## ScRh2NiB (P4/mmm), Mn substituting for Rh, 1 in 12
r2SCAN results
substitution energy: 1.60 eV

## Mg2CdZn2Se5 (R3m), (11-20) surface, 4.1 Å film
SevenNet-0 (machine-learned potential) results
surface energy γ: 0.27 J/m2

## AgTlRhF6 (P312), neutral Tl interstitial, 27-atom cell
PBEsol+DMFT results
largest long-lived d-shell local moment in the paramagnetic state: 0.030 Bohr magnetons
maximum short-time (τ = 0) d-shell moment: 0.866 Bohr magnetons

## BaCoSi2, (100)-oriented film, approximately 10 Å thick, indexed in the ordered unit cell, with Sr on the outermost Ba sites
SOGGA results
workfunction: 3.49 eV

## TiAg2Al, (110)-oriented film, approximately 8 Å thick, with Nb on the outermost Ti sites
HSE06 results
workfunction: 4.32 eV

## Sr2Rh4InAs3 (C222, #21), Pt dopant on a Rh site (site 2 of 3), 1 of 12 replaced
r2SCAN results
unit-cell parameter a: 6.040 Å
unit-cell edge length b: 6.085 Å
lattice parameter c: 10.56 Å
average distance from the dopant site to its 4 nearest neighbors: 2.579 Å
relative change in volume per atom: 0.578 %

## HfInSe2 (R3m, #160)
TASK results
N(E) within ~0.4 eV of EF: 0.363 states/eV per atom

## yttrium hexaboride (Pm-3m, #221), Sb dopant on an Y site, 1 of 8 replaced
r²SCAN-L results
N(E) within ~0.4 eV of EF: 0.201 states/eV per atom

## Mg2Cd2HgTe5 (Imm2), (100) surface, 4.6 Å film
MS0 results
conduction band minimum below the vacuum level: 3.29 eV

## ordered Hf0.5Zr0.5Ge (Pmc21, #26), Pb dopant on a Ge site (next to 2 Ge, 4 Hf and 3 Zr), 1 of 16 replaced
N12 results
remark: doubtful: it includes the strain energy of another functional's geometry
substitution energy: 2.61 eV

## Rb2PdCl3I (Amm2, #38)
PBEsol results
enthalpy of formation: -1.36 eV/atom

## CrPd5P (P4/mmm), neutral Cr interstitial, 28-atom cell
r2SCAN results
N(E) within ~0.4 eV of EF: 0.553 states/eV per atom
degree of spin polarisation around EF: 63.67 %
total magnetization of the cell: 19.33 Bohr magnetons
maximum spin magnetic moment on a single atom: 3.469 Bohr magnetons

## Co2Pt6Ni (Fmmm, #69), neutral vacant Pt site (next to 3 Co, 1 Ni and 8 Pt), 27-atom cell, chemical potentials of the pure elements
SevenNet-0 (machine-learned potential) results
formation energy E_f: 1.07 eV

## rocksalt indium arsenide (Fm-3m, #225), Sb dopant on an In site, 1 of 27 replaced
r2SCAN results
remark: doubtful
substitution energy: 0.37 eV

## Ca2Zn4Ga3Al (P-4m2), Cd substituting for Zn (site 2 of 3), 1 in 16
PBEsol results
N(E) within ~0.4 eV of EF: 0.338 states/eV per atom

## Ni12ZnSb3 (P4/mmm, #123)
LDA results
remark: doubtful: it includes the strain energy of another functional's geometry
enthalpy of formation: -0.12 eV/atom